DFT results

Crystal	Symmetry	Method	Remark	Enthalpy of formation [eV/atom]
orthorhombic RuCo	Pmma, No. 51	LDA	doubtful: it includes the strain energy of another functional's geometry	0.09
cubic Sr3SnS4	Pm-3m, No. 221	GGA-PBEsol	-	-1.76
monoclinic ordered Ba0.5Sr0.25Ca0.25Te	P2/m, No. 10	WC	-	-1.76
tetragonal ordered Ba0.25Ca0.75MgPH	I4mm, No. 107	GGA-PBEsol	-	-0.78
orthorhombic Ir5Al6	Immm, No. 71	AM05	doubtful: it includes the strain energy of another functional's geometry	-0.87
rhombohedral YNiAl4Ga2	R-3m, No. 166	GGA-PBEsol	-	-0.37
monoclinic TaPt2S4Te2	C2/m, No. 12	r²SCAN	-	-0.43
tetragonal TaCo3Al2	P4/mmm, No. 123	TM	-	-0.46
tetragonal Au2CuIn	P4/mmm, No. 123	r2SCAN-L	doubtful: it includes the strain energy of another functional's geometry	-0.06
GaSbO4	C2/m	GGA-PBEsol	-	-1.60
monoclinic CoAl2Sn2	C2/m, No. 12	MACE-MPA-0 (machine-learned potential)	-	-0.04
orthorhombic Ru6Zn5P	Immm, No. 71	HSE	doubtful: it includes the strain energy of another functional's geometry	-0.09
rhombohedral ordered Pb2NBr0.5I0.5	R-3m, No. 166	MACE-MPA-0 (machine-learned potential)	-	0.06
tetragonal HfTiMoCo	P4mm, No. 99	PET-OMat-S (machine-learned potential)	-	-0.22
tetragonal Ta5Mn4Rh	P4/mmm, No. 123	HSE	-	0.21
tetragonal Fe5PtNi2	I4/mmm, No. 139	AM05	doubtful: it includes the strain energy of another functional's geometry	-0.04
monoclinic In2Sc3BN6	Pm, No. 6	MACE-MPA-0+D3(BJ) (machine-learned potential)	-	-0.94
tetragonal ordered CdS0.25Se0.5Te0.25	P-4m2, No. 115	LDA	doubtful: it includes the strain energy of another functional's geometry	-0.51
trigonal ZrPt2SSe5	P3m1, No. 156	LDA	doubtful: it includes the strain energy of another functional's geometry	-0.76
orthorhombic CuCd2ScTe4	Aem2, No. 39	rSCAN	doubtful: it includes the strain energy of another functional's geometry	-0.64
tetragonal Ba6CdAu	I4/mmm, No. 139	WC	doubtful: it includes the strain energy of another functional's geometry	-0.10
tetragonal V4CrNi3	P4/mmm, No. 123	GGA-PBEsol	-	-0.04
monoclinic Ni2CuTe6	C2/m, No. 12	r2SCAN+D3(BJ)	-	-0.16
hexagonal lutetium monotelluride	P-6m2, No. 187	SCAN	-	-1.18